Formula, Case, Theory, Remark, Energy of the conduction valley at 0.33 of the way from Γ to Z relative to the band edge (undoped host) [eV], Change on doping in the energy of the conduction valley at 0.33 of the way from Γ to Z relative to the band edge [eV]
P-4m2 Si₃Ge with 7.5×10²⁰ B atoms/cm³ occupying 2.08% of the Si positions, "ordered alloy, periodic array of neutral dopants, site beside 4 Si, at the undoped r2SCAN lattice, site symmetry -42m, no spin-orbit coupling", LAK on r2SCAN geometries, "not checked against measurements; another form is close in energy, and other methods may prefer it", 0.156, 0.033